Simulation summary

* Ba2FeF6 (I4/mmm), no spin: vdW-DF-cx (remark: doubtful: it includes the strain energy of another functional's geometry) energy relative to the ferromagnetic start 1352 meV per Fe atom
* Ta3Nb4Fe (No. 123), ferromagnetic (100) planes stacked antiferromagnetically: r2SCAN meta-GGA (remark: doubtful: it includes the strain energy of another functional's geometry) energy relative to the ferromagnetic start 79.59 meV per Fe atom
* Fe2InGa3Se8 (No. 5), ferromagnetic (001) planes stacked antiferromagnetically: WC (remark: doubtful: it includes the strain energy of another functional's geometry) energy relative to the ferromagnetic start 7.77 meV per Fe atom
* Fe6CdSi (No. 166), treated as non-magnetic: WC (remark: doubtful: it includes the strain energy of another functional's geometry) energy relative to the ferromagnetic start 229.7 meV per Fe atom
* FeSbO4 (No. 109), ferromagnetic (001) planes stacked antiferromagnetically: mBEEF (remark: doubtful: it includes the strain energy of another functional's geometry) energy relative to the ferromagnetic start -454.7 meV per Fe atom
* Fe2Ga2O5 (No. 164), treated as non-magnetic: PBEsol+SOC (remark: doubtful: it includes the strain energy of another functional's geometry) energy relative to the ferromagnetic start 967.7 meV per Fe atom
* PtPd3Fe4 (No. 139), ferromagnetic (001) planes stacked antiferromagnetically: r2SCAN meta-GGA (remark: doubtful: it includes the strain energy of another functional's geometry) energy relative to the ferromagnetic start 76.25 meV per Fe atom
* FeS6F2 (No. 2), ferromagnetic (100) planes stacked antiferromagnetically: DFT-LDA (remark: doubtful: it includes the strain energy of another functional's geometry) energy relative to the ferromagnetic start -30.97 meV per Fe atom
* Cd3Y4Fe2 (No. 10), ferromagnetic (010) planes stacked antiferromagnetically: vdW-DF-cx (remark: doubtful: it includes the strain energy of another functional's geometry) energy relative to the ferromagnetic start 50.81 meV per Fe atom
* Sr2FeWO6 (No. 225), treated as non-magnetic: WC (remark: doubtful: it includes the strain energy of another functional's geometry) energy relative to the ferromagnetic start -119.1 meV per Fe atom
* Rb2FeO4 (Cmcm), spins alternating (001) planes: PBEsol+U (remark: doubtful: it includes the strain energy of another functional's geometry) energy relative to the ferromagnetic start -0.36 meV per Fe atom
* CdFeC2O6 (No. 148), ferromagnetic (10-10) planes stacked antiferromagnetically: DFT (PBEsol) (remark: doubtful: the cells may be in different spin or electronic states, so their differences needn't come from the stated change) energy relative to the ferromagnetic start -31.39 meV per Fe atom
* Be5Fe (No. 216), treated as non-magnetic: DFT-LDA (remark: doubtful: it includes the strain energy of another functional's geometry) energy relative to the ferromagnetic start 38.18 meV per Fe atom
* Fe3N2 (No. 139), ferromagnetic (100) planes stacked antiferromagnetically: PBEsol+SOC (remark: doubtful: it includes the strain energy of another functional's geometry) energy relative to the ferromagnetic start 24.62 meV per Fe atom
* CaFeSi2O6 hedenbergite, treated as non-magnetic: DFT (PBEsol) energy relative to the ferromagnetic start 1003 meV per Fe atom
* Fe2ZnAl (No. 139), treated as non-magnetic: HSE12 (remark: doubtful: it includes the strain energy of another functional's geometry) energy relative to the ferromagnetic start 2032 meV per Fe atom
* Nb3WFe2 (No. 123), ferromagnetic (100) planes stacked antiferromagnetically: vdW-DF-cx (remark: doubtful: it includes the strain energy of another functional's geometry) energy relative to the ferromagnetic start 9.59 meV per Fe atom
* Fe6AlGe (P-6m2), spins alternating (0001) planes: HISS (remark: doubtful: it includes the strain energy of another functional's geometry) energy relative to the ferromagnetic start 311.1 meV per Fe atom
* Sr2FeAsO6 (No. 87), treated as non-magnetic: r2SCAN meta-GGA (remark: doubtful: it includes the strain energy of another functional's geometry) energy relative to the ferromagnetic start 2379 meV per Fe atom
* Fe2Pd12ZnHg (No. 139), treated as non-magnetic: r2SCAN meta-GGA (remark: doubtful: it includes the strain energy of another functional's geometry) energy relative to the ferromagnetic start 2268 meV per Fe atom
* La2Fe4AsPN2 (Amm2), no spin: optB88-vdW (remark: doubtful: it includes the strain energy of another functional's geometry) energy relative to the ferromagnetic start 2.28 meV per Fe atom
* Zr4FeN2 (No. 63), ferromagnetic (001) planes stacked antiferromagnetically: HSE06 hybrid DFT (remark: doubtful: it includes the strain energy of another functional's geometry) energy relative to the ferromagnetic start 8.04 meV per Fe atom
* La2FePdGe4 (Amm2), no spin: LAK (remark: doubtful: it includes the strain energy of another functional's geometry) energy relative to the ferromagnetic start 679.0 meV per Fe atom
* D03 Fe3Ge, treated as non-magnetic: mBEEF energy relative to the ferromagnetic start 560.1 meV per Fe atom
* Sc2Fe2CSn2 (C2/m), no spin: LAK (remark: doubtful: it includes the strain energy of another functional's geometry) energy relative to the ferromagnetic start 1002 meV per Fe atom
* Fe2Pt5Zn (I4/mmm), no spin: DFT-LDA (remark: doubtful: it includes the strain energy of another functional's geometry) energy relative to the ferromagnetic start 375.3 meV per Fe atom
* Fe2AgGa3 (No. 123), treated as non-magnetic: RPA@PBEsol (remark: doubtful: it includes the strain energy of another functional's geometry) energy relative to the ferromagnetic start 12.20 meV per Fe atom
* Fe5Ga (No. 12), treated as non-magnetic: r2SCAN+rVV10 (remark: doubtful: it includes the strain energy of another functional's geometry) energy relative to the ferromagnetic start 808.5 meV per Fe atom
* Cs2RbFeF6 (I4/m), spins alternating (001) planes: r2SCAN meta-GGA (remark: doubtful: it includes the strain energy of another functional's geometry) energy relative to the ferromagnetic start 1.26 meV per Fe atom
* Fe5Si (No. 12), treated as non-magnetic: r2SCAN+rVV10 (remark: doubtful: it includes the strain energy of another functional's geometry) energy relative to the ferromagnetic start 698.9 meV per Fe atom
* Fe5Pb (No. 123), ferromagnetic (110) planes stacked antiferromagnetically: vdW-DF (remark: doubtful: it includes the strain energy of another functional's geometry) energy relative to the ferromagnetic start 234.7 meV per Fe atom
* CaFe4Sb12 skutterudite, treated as non-magnetic: SCAN (remark: doubtful: it includes the strain energy of another functional's geometry) energy relative to the ferromagnetic start 116.1 meV per Fe atom